Compound & Space group & Theory & Result \\
\hline
K$_3$Bi$_2$TiTe$_6$ & #12 & r2SCAN+rVV10 & electron DOS effective mass 1.8 m₀; conduction-band effective DOS at 300 K 6.3e+19 cm⁻³; energy distance to the next-lowest conduction band with the same spin orientation 0.10 eV; energy separation to the opposite-spin conduction band minimum 0.54 eV; hole eff. mass 1.0 m₀; hole DOS mass m$_{dh}$ 1.3 m₀ \\
Yb$_3$Rh$_4$Ge$_{13}$ & #223 & r2SCAN meta-GGA & per-atom electron population of the occupied Ge(4s) states 1.4; E$_F$-referenced center of mass of the occupied Ge 4s partial DOS -8.46 eV; per-atom electron population of the occupied Ge(4p) states 2.5; E$_F$-referenced center of mass of the occupied Ge 4p partial DOS -3.46 eV \\